1. RuLa3Si (Pm-3m): GGA-PBEsol volume 29.9 Å³/atom
2. Lu3GeS2 (C2/c): MACE-MPA-0 (machine-learned potential) volume 21.1 Å³/atom
3. ZrAu3NaTe4 (Imm2): r2SCAN meta-GGA volume 30.8 Å³/atom
4. GeHfO3 (Pm-3m): PET-OMAD-S (machine-learned potential) volume 13.3 Å³/atom